Compound  Space group  Case  Functional  Remark  Result
monoclinic zirconium dioxide  -  copper substitutional on zirconium, spin-polarized, total moment 1 μB at charge state 0 and 0 μB at charge state -1  HSE  the spin is unsure; a lower electronic state was found; such values missed their lab check  effective phonon energy (charge 0, along the 0/-1 configuration coordinate) 34 meV; relaxation energy (charge -1, from the geometry of charge 0) 1.50 eV; Huang Rhys factor (charge -1, from the geometry of charge 0) 37; effective phonon energy (charge -1, along the 0/-1 configuration coordinate) 36 meV; emission width at 0 K (electron capture at charge 0) 0.62 eV
rutile GeO2  P42/mnm  Sc on Ge's site, net spin 1 μB at charge 0 and 0 μB at charge -1  HSE  such values missed their lab check  effective phonon energy (charge 0, along the 0/-1 configuration coordinate) 37 meV; relaxation energy (charge -1, from the geometry of charge 0) 1.30 eV; Huang Rhys factor (charge -1, from the geometry of charge 0) 25; effective phonon energy (charge -1, along the 0/-1 configuration coordinate) 46 meV; emission width at 0 K (electron capture at charge 0) 0.65 eV
tetragonal rutile stannic oxide  -  zinc substitutional on tin, spin-polarized, total moment 1 μB at charge state -1 and 0 μB at charge state -2  r²SCAN  such values missed their lab check  effective phonon energy (charge -1, along the -1/-2 configuration coordinate) 37 meV; relaxation energy (charge -2, from the geometry of charge -1) 0.53 eV; Huang Rhys factor (charge -2, from the geometry of charge -1) 9.2; effective phonon energy (charge -2, along the -1/-2 configuration coordinate) 44 meV; emission width at 0 K (electron capture at charge -1) 0.44 eV
alpha-quartz silicon dioxide  P3_221, No. 154  phosphorus substitutional on silicon next to a hydrogen interstitial defect, net magnetization 1 μB (q = +1), 0 μB (q = 0), metastable geometry for q = +1  r²SCAN  one charge is never the lowest (negative U); one vibration describes it poorly; such values missed their lab check  effective phonon energy (charge +1, along the +1/0 configuration coordinate) 37 meV; Huang Rhys factor (charge 0, from the geometry of charge +1) 43; effective phonon energy (charge 0, along the +1/0 configuration coordinate) 87 meV; emission width at 0 K (electron capture at charge +1) 0.55 eV
wurtzite GaN  P63mc  Fe on Ga's site next to In on Ga's site, net spin 4 μB at charge +1 and 5 μB at charge 0  DD-r2SCAN  such values missed their lab check  effective phonon energy (charge +1, along the +1/0 configuration coordinate) 38 meV; relaxation energy (charge 0, from the geometry of charge +1) 0.40 eV; Huang Rhys factor (charge 0, from the geometry of charge +1) 6.9; effective phonon energy (charge 0, along the +1/0 configuration coordinate) 49 meV; emission width at 0 K (electron capture at charge +1) 0.40 eV
monoclinic hafnia  P2_1/c, No. 14  lutetium substitutional on hafnium next to a lutetium substitutional on hafnium, net magnetization 1 μB (q = -1), 0 μB (q = -2), metastable geometry for q = -1  HISS  one charge is never the lowest (negative U); the pair isn't bound at some charges; such values missed their lab check  effective phonon energy (charge -1, along the -1/-2 configuration coordinate) 25 meV; relaxation energy (charge -2, from the geometry of charge -1) 1.48 eV; Huang Rhys factor (charge -2, from the geometry of charge -1) 47; effective phonon energy (charge -2, along the -1/-2 configuration coordinate) 28 meV; emission width at 0 K (electron capture at charge -1) 0.55 eV
rhombohedral LAO  R-3c, No. 167  nitrogen substitutional on oxygen, net magnetization 0 μB (q = +3), 1 μB (q = +2), metastable geometry for q = +3  r²SCAN  one charge is never the lowest (negative U); one charge would lose its carrier to a band; one vibration describes it poorly; such values missed their lab check  effective phonon energy (charge +3, along the +3/+2 configuration coordinate) 47 meV; effective phonon energy (charge +2, along the +3/+2 configuration coordinate) 35 meV
diamond-cubic Ge  Fd-3m  Al on Ge's site next to Ga on Ge's site, net spin 1 μB at charge -1 and 0 μB at charge -2  HSE  the pair isn't bound at some charges; such values missed their lab check  effective phonon energy (charge -1, along the -1/-2 configuration coordinate) 15 meV; relaxation energy (charge -2, from the geometry of charge -1) 0.16 eV; Huang Rhys factor (charge -2, from the geometry of charge -1) 8.2; effective phonon energy (charge -2, along the -1/-2 configuration coordinate) 19 meV; emission width at 0 K (electron capture at charge -1) 0.13 eV
HZO  Pc, No. 7  strontium substitutional on hafnium, spin-polarized, total moment 1 μB at charge state +1 and 0 μB at charge state 0  HSE  the same atoms are lower as another defect; such values missed their lab check  effective phonon energy (charge +1, along the +1/0 configuration coordinate) 33 meV; relaxation energy (charge 0, from the geometry of charge +1) 1.48 eV; Huang Rhys factor (charge 0, from the geometry of charge +1) 38; effective phonon energy (charge 0, along the +1/0 configuration coordinate) 35 meV; emission width at 0 K (electron capture at charge +1) 0.63 eV
rock-salt magnesia  -  lithium substitutional on magnesium, spin-polarized, total moment 1 μB at charge state 0 and 0 μB at charge state -1  HISS  such values missed their lab check  effective phonon energy (charge 0, along the 0/-1 configuration coordinate) 60 meV; relaxation energy (charge -1, from the geometry of charge 0) 1.54 eV; Huang Rhys factor (charge -1, from the geometry of charge 0) 22; effective phonon energy (charge -1, along the 0/-1 configuration coordinate) 65 meV; emission width at 0 K (electron capture at charge 0) 0.78 eV
InGaZnO4  P2/m  F on O's site next to Li on Zn's site, with its cations ordered, on the O site with 3 In + 1 Zn neighbours at a mean 2.12 Å, net spin 2 μB at charge +2 and 1 μB at charge +1  HSE  one charge would lose its carrier to a band; such values missed their lab check  effective phonon energy (charge +2, along the +2/+1 configuration coordinate) 28 meV; relaxation energy (charge +1, from the geometry of charge +2) 1.19 eV; Huang Rhys factor (charge +1, from the geometry of charge +2) 31; effective phonon energy (charge +1, along the +2/+1 configuration coordinate) 34 meV; emission width at 0 K (electron capture at charge +2) 0.52 eV
wurtzite BeO  P63mc  Li on Be's site, net spin 2 μB at charge +1 and 1 μB at charge 0  DD-r2SCAN  such values missed their lab check  effective phonon energy (charge +1, along the +1/0 configuration coordinate) 87 meV; relaxation energy (charge 0, from the geometry of charge +1) 1.60 eV; Huang Rhys factor (charge 0, from the geometry of charge +1) 15; effective phonon energy (charge 0, along the +1/0 configuration coordinate) 99 meV; emission width at 0 K (electron capture at charge +1) 0.91 eV
beta-silicon nitride  -  boron substitutional on silicon next to a carbon substitutional on silicon, net magnetization 1 μB (q = 0), 0 μB (q = -1), metastable geometry for q = 0  r²SCAN  the pair isn't bound at some charges; such values missed their lab check  effective phonon energy (charge 0, along the 0/-1 configuration coordinate) 46 meV; relaxation energy (charge -1, from the geometry of charge 0) 0.64 eV; Huang Rhys factor (charge -1, from the geometry of charge 0) 7.7; effective phonon energy (charge -1, along the 0/-1 configuration coordinate) 70 meV; emission width at 0 K (electron capture at charge 0) 0.62 eV
cubic gallium(III) arsenide  -  tellurium substitutional on arsenic next to a vacant arsenic site, spin-polarized, total moment 1 μB at charge state +1 and 0 μB at charge state 0  r²SCAN  one charge is never the lowest (negative U); one vibration describes it poorly; such values missed their lab check  effective phonon energy (charge +1, along the +1/0 configuration coordinate) 8 meV; Huang Rhys factor (charge 0, from the geometry of charge +1) 37; effective phonon energy (charge 0, along the +1/0 configuration coordinate) 11 meV; emission width at 0 K (electron capture at charge +1) 0.06 eV
bixbyite In2O3  Ia-3  F on O's site next to a vacancy of In, on the In site with 6 O neighbours at a mean 2.19 Å, net spin 2 μB at charge +2 and 1 μB at charge +1  r²SCAN  the same atoms are lower as another defect; one charge would lose its carrier to a band; such values missed their lab check  effective phonon energy (charge +2, along the +2/+1 configuration coordinate) 23 meV; relaxation energy (charge +1, from the geometry of charge +2) 0.68 eV; Huang Rhys factor (charge +1, from the geometry of charge +2) 18; effective phonon energy (charge +1, along the +2/+1 configuration coordinate) 31 meV; emission width at 0 K (electron capture at charge +2) 0.43 eV
tetragonal STO  -  magnesium substitutional on titanium, net magnetization 0 μB (q = 0), 1 μB (q = -1), metastable geometry for q = -1  DD-r2SCAN  one charge is never the lowest (negative U); one vibration describes it poorly; depends on the cell's size; may include a distortion of the host itself; such values missed their lab check  effective phonon energy (charge 0, along the 0/-1 configuration coordinate) 59 meV; effective phonon energy (charge -1, along the 0/-1 configuration coordinate) 29 meV